Computed values

Within DD-PBE0 on HSE06 geometries, H at an interstitial site in zincblende GaP in F4̄3m (charge 0, spin 1/2, about C3v symmetry, nucleus: P with 1 H at 1.50 Å and 4 Ga at 2.38 to 2.63 Å, 2.63 Å from the atom with the most spin) (remark: this charge is never the stable one; the isotropic part lacks core polarization) is found to have an isotropic ³¹P hyperfine coupling a of 153 MHz and an axial ³¹P hyperfine coupling b (A∥ = a + 2b) of -11.7 MHz.